Simulation summary

With HSE06 on r²SCAN geometries, we obtain for a Zn atom (neighbours O at 1.85, 1.97 and 2.02 Å; nearest metal Zn at 2.97 Å; 4.24 Å from the defect) at an O vacancy holding one H (charge 0; as H on metal; the missing O was bonded to 1 In and 2 Ga; nearest metals Ga at 1.7 Å, In at 2.3 Å, Ga at 2.5 Å, Ga at 3.5 Å and Zn at 3.6 Å) in low-density a-InGaZnO₄ model with ρ = 5.53 g·cm⁻³ (remark: a learned potential made the glass; it may ionize in a larger cell; this form is never the stable one in HSE06) a Ns↑ − Ns↓ in the atom's PAW sphere of 0.027 electrons, an α minus β p-electron population in the atom's PAW sphere of 0.032 electrons and a d contribution to the atomic spin moment inside the PAW sphere of 0.011 electrons.

Calculations on a Ga atom (neighbours O at 1.81, 1.84, 1.88 and 1.90 Å; nearest metal Zn at 3.03 Å; 4.19 Å from the defect) at an O vacancy (charge +1; the missing O was bonded to 2 Ga and 1 Zn; nearest metals Ga at 1.6 Å, Ga at 1.8 Å, Zn at 2.5 Å, Ga at 3.0 Å and Zn at 3.3 Å) in amorphous GaZnO_x (Ga/Zn = 1/1) with LAK on r²SCAN geometries (remark: a learned potential made the glass; this form is never the stable one in HSE06) yield a Ns↑ − Ns↓ in the atom's PAW sphere of 0.004 electrons, an α minus β p-electron population in the atom's PAW sphere of 0.006 electrons and a d contribution to the atomic spin moment inside the PAW sphere of 0.002 electrons.

Calculations on an H atom (neighbours Ga at 1.68 Å (which has 4 O), In at 1.88 Å (4 O); nearest O at 2.43 and 2.44 Å) at an O vacancy holding one H (charge 0; as H on metal; the missing O was bonded to 2 In and 1 Ga; nearest metals In at 2.0 Å, In at 2.1 Å, In at 3.4 Å, In at 3.5 Å and In at 3.7 Å) in amorphous InGaO_x (In/Ga = 3/1) with DFT (r2SCAN) (remark: a learned potential made the glass; this form is never the stable one in HSE06) yield a Ns↑ − Ns↓ in the atom's PAW sphere of 0.003 electrons.

Calculations on an O atom (neighbours Ga at 1.81 Å (which has 4 O), Ga at 1.85 Å (4 O), Ga at 2.01 Å (4 O); 2.73 Å from the defect) at an O vacancy (charge +1; the missing O was bonded to 3 Ga; nearest metals Ga at 1.7 Å, Ga at 1.9 Å, Ga at 2.5 Å, Ga at 3.0 Å and Ga at 3.5 Å) in amorphous form of Ga₂O₃ with DFT (r2SCAN) (remark: a learned potential made the glass; this form is never the stable one in HSE06) yield a Ns↑ − Ns↓ in the atom's PAW sphere of 0.004 electrons and an α minus β p-electron population in the atom's PAW sphere of 0.054 electrons.